Calculations on orthorhombic SrV2O5 (No. 59) with HSE06 yield a largest spin moment on one atom of 0.774 μB.
With TASK, we obtain for monoclinic Fe2P2O7 (No. 12) (uniaxial strain ∥ [010]: +1%) a largest spin moment on one atom of 3.762 μB.